DFT results

* H-covered Ge(100)-(2×1) at 1 ML (one H per dimer atom), reaction Ge-H* + SiH(NMe2)3 → Ge-SiH(NMe2)2* + HNMe2 (ligand exchange on a hydrogen-ended surface), 1.28 nm² cell: r2SCAN+rVV10 d(Si-Ge) of the new bond, product 2.39 Å